Simulation summary

| Compound | Symmetry | Method | Lattice constant a [Å] | Lattice constant b [Å] | Lattice constant c [Å] | Density [g/cm³] | Mean distance to the nearest neighbour [Å] | Β of the conventional cell [°] |
|---|---|---|---|---|---|---|---|---|
| CuSbSe2O8 | Pm | DFT-PBEsol | 4.956 | 6.771 | 5.209 | 4.525 | 1.740 | 98.47 |